r²SCAN+rVV10 predicts that Sc4As3Te in No. 65 has a V/N of 21.4 Å3/atom.
r²SCANh gives In2Al3As5 in No. 44 a V/N of 24.8 Å3/atom.